CuMgP [#62]; DFT (r2SCAN); occupation n_3d per Cu atom 9.8; DOS-weighted average of E − E_VBM over occupied Cu 3d states -3.73 eV; occupation n_3p per P atom 4.8; DOS-weighted average of E − E_VBM over occupied P 3p states -4.16 eV
Co2PbCl6 [#12]; r2SCAN+U+rVV10; enthalpy of formation -1.05 eV per atom
Os2ThB2 [#70]; DFT (r2SCAN); spectral reflectance R(λ) at 450 nm 45 %; spectral reflectance R(λ) at 550 nm 48 %; spectral reflectance R(λ) at 633 nm 53 %; spectral reflectance R(λ) at 650 nm 53 %
Al7Cu2La3 [#166]; DFT (r2SCAN); spectral reflectance R(λ) at 450 nm 62 %; spectral reflectance R(λ) at 550 nm 63 %; spectral reflectance R(λ) at 633 nm 63 %; spectral reflectance R(λ) at 650 nm 63 %